ScNbCoRu in P4mm
functional: r²SCAN
heat of formation: -0.39 eV atom⁻¹